First-principles data

DFT-r2SCAN gives substitutional B in Si (charge -1, Td symmetry, atom: the defect's B, with 4 Si as neighbours) a highest local vibrational mode (LVM) frequency with only this atom allowed to move of 565 cm^-1, a ν̃_E (intermediate-stiffness axis, all other atoms fixed) of 565 cm^-1 and a single-atom vibrational frequency in the softest direction with all other atoms frozen of 559 cm^-1. DFT-r2SCAN gives the complex formed by a Ti substitutional on Hf and an O self-interstitial in monoclinic HfO2 in P21/c (charge +2, C1 symmetry, atom: the defect's O, with 2 O, 1 Ti and 1 Hf as neighbours) a highest local vibrational mode (LVM) frequency with only this atom allowed to move of 637 cm^-1, a ν̃_E (intermediate-stiffness axis, all other atoms fixed) of 505 cm^-1 and a single-atom vibrational frequency in the softest direction with all other atoms frozen of 300 cm^-1. DFT-r2SCAN predicts that the complex formed by a C substitutional on O and an interstitial Cu atom in alpha-quartz SiO2 (charge 0, C1 symmetry, atom: the defect's C, with 2 Si and 1 Cu as neighbours) has a highest local vibrational mode (LVM) frequency with only this atom allowed to move of 1066 cm^-1, a ν̃_E (intermediate-stiffness axis, all other atoms fixed) of 725 cm^-1 and a single-atom vibrational frequency in the softest direction with all other atoms frozen of 416 cm^-1. PBEsol at r²SCAN's lattice predicts that the complex formed by a Cl substitutional on C and a N substitutional on C in 4H-SiC (4H polytype, charge 0, C1 symmetry, atom: the defect's N, with 3 Si as neighbours) (remark: the structure may be metastable in r2SCAN) has a highest local vibrational mode (LVM) frequency with only this atom allowed to move of 780 cm^-1.